V5Al (Cmmm) by vdW-DF-cx -> calculated band gap 0.00 eV
magnesium gallium selenide (P-42m) by PBEsol+D3 (remark: doubtful) -> hole mass (harmonic mean over directions) 0.843 m_e
Ti3S2Se4 (P3m1) by r²SCAN+D3(BJ) -> lowest optical phonon at the zone centre (negative if imaginary) 26.42 cm⁻¹
B6NP5 (P3m1) by PBEsol -> calculated smallest direct gap 0.875 eV
Ba2H3Cl (P-3m1) by r2SCAN -> formation energy -1.25 eV per atom
LaMg (Cmcm) by LAK -> density of states within about 0.2 eV of the Fermi level 0.947 states/eV per atom, mean Fermi velocity 3.254 10⁵ m/s
Nb2Tl (I4/mmm) by PBEsol (remark: without LO-TO splitting) -> highest zone-center phonon frequency 186 cm⁻¹
Sc3GaN (Pm-3m) by MS1 -> calculated band gap 0.00 eV
Ti3S2Se2Te2 (P3m1) by BEEF-vdW -> density of states within about 0.2 eV of the Fermi level 0.424 states/eV per atom
CsCl-type LiPd (Pm-3m), +3% biaxial strain in the (111) plane, other dimensions held by r2SCAN -> density of states within about 0.2 eV of the Fermi level 0.287 states/eV per atom, mean Fermi velocity 8.699 10⁵ m/s, energy relative to the unstrained cell 12.81 meV/atom, mean in-plane stress, positive in tension 4.962 GPa
Pb2SrS3 (P-3m1) by PBEsol -> bulk modulus 58 GPa
CaBi (P63/mmc) by LDA -> volume 32.4 Å³ per atom